PBEsol gives cobalt replacing silicon (site 3 of 4) in tetragonal ordered Ge0.125Si0.875 (P-4m2) (on 1 of 28 sublattice sites) an energy of substitution of 1.48 eV.
PET-MAD-S 1.6 (machine-learned potential) predicts that Zn substituting for Mg (site 3 of 3) in Mg5In (C2/m) (1 in 45) has an energy of substitution of 0.09 eV.
PET-MAD-S 1.6 (machine-learned potential) predicts that boron replacing silicon (next to 1 Ge and 3 Si) in tetragonal ordered Ge0.4Si0.6 (I41) (on 1 of 24 sublattice sites) has an energy of substitution of 0.46 eV.
SOGGA11 predicts that Mo substituting for Sc (8-fold site) in Sc5Ge3 (P63/mcm) (1 in 20) has an energy of substitution of 1.55 eV.
LDA gives Cd substituting for Ga in Ca3Ag3Ga (P-1) (1 in 4) (remark: doubtful: it includes the strain energy of another functional's geometry) an energy of substitution of 0.32 eV.
mBEEF gives Ir substituting for Se in beta-InSe (P63/mmc) (1 in 16) (remark: doubtful: it includes the strain energy of another functional's geometry) an energy of substitution of 4.75 eV.
optPBE-vdW predicts that lithium replacing mercury in orthorhombic CdHgZn2Se4 (Pmm2) (on 1 of 4 sublattice sites) (remark: doubtful: it includes the strain energy of another functional's geometry) has an energy of substitution of -1.36 eV.
PBEsol gives zirconium replacing calcium in monoclinic BaCaMg (C2/m) (on 1 of 12 sublattice sites) an energy of substitution of 1.56 eV.
BEEF-vdW predicts that lutetium replacing yttrium in rhombohedral YSc2Pd4Zn (R-3m) (on 1 of 4 sublattice sites) (remark: doubtful: it includes the strain energy of another functional's geometry) has an energy of substitution of -0.11 eV.
PET-OMAD-S (machine-learned potential) predicts that cadmium replacing aluminum in orthorhombic AuAl (Cmcm) (on 1 of 12 sublattice sites) has an energy of substitution of 0.57 eV.
AM05 gives aluminum replacing indium (site 4 of 4) in orthorhombic In6P5As (Pmm2) (on 1 of 12 sublattice sites) (remark: doubtful: it includes the strain energy of another functional's geometry) an energy of substitution of -0.50 eV.
r²SCAN+SOC predicts that Li substituting for Mg in SrMg4Y3 (P4/mmm) (1 in 16) (remark: doubtful: it includes the strain energy of another functional's geometry) has an energy of substitution of 0.44 eV.